Computed values

Within DFT (PBEsol), ordered LiBr$_{0.25}$Cl$_{0.75}$ in Amm2, #38 is found to have an energy of formation of -1.81 eV/atom.
Within HSE06 hybrid DFT, IrTa in Cmmm, #65 is found to have an energy of formation of -0.68 eV/atom.
ordered Mg$_{0.5}$Zn$_{0.5}$CuGa in P$\bar{3}$m1, #164 was studied in r2SCAN+SOC, where its energy of formation equals -0.06 eV/atom.
YAlF6 in Fm-3m was studied in r2SCAN+rVV10, where its energy of formation equals -4.16 eV/atom.
Within DFT (PBEsol), LiInTe2 in P-3m1 is found to have an energy of formation of -0.52 eV/atom.
ordered ZnS$_{0.25}$Se$_{0.5}$Te$_{0.25}$ in Pmm2, #25 was studied in MS0, where its energy of formation equals -0.63 eV/atom.
Within r2SCAN meta-GGA, Ba4AuGa in P4/mmm is found to have an energy of formation of -0.43 eV/atom.
Within DFT-LDA, HfPtSe$_{6}$Zr in P3m1, #156 (remark: doubtful: it includes the strain energy of another functional's geometry) is found to have an energy of formation of -1.01 eV/atom.
Within DFT-LDA, FeGa$_{2}$ in Fm$\bar{3}$m, #225 (remark: not the ground state; doubtful) is found to have an energy of formation of 0.06 eV/atom.
AgKSe in P6$_{3}$/mmc, #194 was studied in DFT (PBEsol), where its energy of formation equals -0.66 eV/atom.
K2SICl3Br2 in Fmm2 was studied in DFT-LDA, where its energy of formation equals -1.19 eV/atom.
Ag$_{2}$CaCu$_{2}$ in I4/mmm, #139 was studied in PET-OMat-S (machine-learned potential), where its energy of formation equals -0.08 eV/atom.